According to PBEsol, In3AlGa2P6 (P31m, #157) (under biaxial strain of -2% in the (0001) plane) has a volume of 22 Å3/atom.